First-principles data

At the r2SCAN level, amorphous Y$_{0.8}$Zr$_{0.2}$O$_{1.16}$N$_{0.29}$/4H-SiC (remark: a learned potential made the glass) shows a density of the dielectric of 4.958 g/cm³ and a gate dielectric optical permittivity ε$_{opt}$ of 4.423.